[r2SCAN] ZnV2O4 in #141, Cd-on-Zn substitution (Cd_{Zn}), substituted fraction x = 1/4 (remark: not the ground state): density of states N(E) averaged over approximately E_F ± 0.4 eV = 0.398 states/eV per atom, electron spin polarization in an energy window around E_F = 99.94 %, total magnetization of the cell = 16 Bohr magnetons, maximum spin magnetic moment on a single atom = 1.668 Bohr magnetons
[HSE06] Hf4NiSi in #124, Cu-on-Ni substitution (Cu_{Ni}), substituted fraction x = 1/4: density of states N(E) averaged over approximately E_F ± 0.4 eV = 0.713 states/eV per atom
[HSE06] SrZnGa in #194, Cd-on-Zn substitution (Cd_{Zn}), substituted fraction x = 1/8: density of states N(E) averaged over approximately E_F ± 0.4 eV = 0.481 states/eV per atom
[vdW-DF2] Sr2Au4Ga3Ge in C222, In substituting for Ga (4-fold site), 1 in 9 (remark: doubtful: it relaxed to a cell whose proportions differ from the given one's by over 8%): density of states N(E) averaged over approximately E_F ± 0.4 eV = 0.494 states/eV per atom
[r2SCAN] Ir3Si in #140, Rh-on-Ir substitution (Rh_{Ir}) (13-fold site), substituted fraction x = 1/24: density of states N(E) averaged over approximately E_F ± 0.4 eV = 0.550 states/eV per atom
[PBEsol] TaMoCuAl8 in #8, neutral Mo-on-Al antisite (Mo_{Al}) (next to 7 Al, 3 Cu and 2 Mo), supercell of 33 atoms: density of states N(E) averaged over approximately E_F ± 0.4 eV = 0.351 states/eV per atom
[r2SCAN+SOC] MgZr2Al in P4/mmm, neutral Al vacancy, 36-atom cell: density of states N(E) averaged over approximately E_F ± 0.4 eV = 0.823 states/eV per atom
[r2SCAN] UFe8Al4 in #12 (remark: doubtful): density of states N(E) averaged over approximately E_F ± 0.4 eV = 0.737 states/eV per atom, electron spin polarization in an energy window around E_F = -37.94 %, maximum spin magnetic moment on a single atom = 2.502 Bohr magnetons
[PBEsol] Ti2Sn in #194, Pb-on-Ti substitution (Pb_{Ti}) (11-fold site), substituted fraction x = 1/24: density of states N(E) averaged over approximately E_F ± 0.4 eV = 0.962 states/eV per atom
[HISS] ZrTiV2N4 in R-3m, P substituting for N (next to 3 Ti and 3 Zr), 12.5% P: density of states N(E) averaged over approximately E_F ± 0.4 eV = 0.327 states/eV per atom
[r2SCAN] Ta2NbWS8 in #187, Fe-on-W substitution (Fe_{W}), substituted fraction x = 1/4: density of states N(E) averaged over approximately E_F ± 0.4 eV = 0.382 states/eV per atom, electron spin polarization in an energy window around E_F = -43.32 %, total magnetization of the cell = 6.83 Bohr magnetons, maximum spin magnetic moment on a single atom = 2.715 Bohr magnetons
[HSE12] Nb2MoGa2 in P4/mbm, neutral Nb-on-Ga antisite, 30-atom cell: density of states N(E) averaged over approximately E_F ± 0.4 eV = 0.318 states/eV per atom
[sX-LDA] Ca4Zn2N2BiSb in #139: density of states N(E) averaged over approximately E_F ± 0.4 eV = 0.094 states/eV per atom
[PBEsol] Ru4Cu3O12 in #204, P-on-O substitution (P_{O}), substituted fraction x = 1/24: density of states N(E) averaged over approximately E_F ± 0.4 eV = 0.660 states/eV per atom
[HSE06] Pt6AgAu3Cu4 in #1: density of states N(E) averaged over approximately E_F ± 0.4 eV = 0.372 states/eV per atom
[HSE12s] Sc3InO in #221, neutral vacancy on the O sublattice (V_{O}), supercell of 35 atoms: density of states N(E) averaged over approximately E_F ± 0.4 eV = 0.672 states/eV per atom
[r2SCAN+rVV10] O3-LiTiS2: density of states N(E) averaged over approximately E_F ± 0.4 eV = 0.533 states/eV per atom
[optPBE-vdW] Mn5Si3-type Nb5Si3, Cu-on-Si substitution (Cu_{Si}), substituted fraction x = 1/12: density of states N(E) averaged over approximately E_F ± 0.4 eV = 0.675 states/eV per atom
[SOGGA11] Sr3Zn3CdIn2Ga6 in #5: density of states N(E) averaged over approximately E_F ± 0.4 eV = 0.322 states/eV per atom
[MS1] Zr6Al2P in P31m: density of states N(E) averaged over approximately E_F ± 0.4 eV = 0.955 states/eV per atom
[SCAN] Cd3Y3Au2Ag in P-62m: density of states N(E) averaged over approximately E_F ± 0.4 eV = 0.629 states/eV per atom
[r2SCAN-L] 2H-TaS2: density of states N(E) averaged over approximately E_F ± 0.4 eV = 0.633 states/eV per atom
[PBEsol] Zr3Co2Ga4 in #174, Mn-on-Co substitution (Mn_{Co}) (next to 3 Ga and 6 Zr), substituted fraction x = 1/6: density of states N(E) averaged over approximately E_F ± 0.4 eV = 0.477 states/eV per atom
[PBEsol] Li3MgO in #166: density of states N(E) averaged over approximately E_F ± 0.4 eV = 0.405 states/eV per atom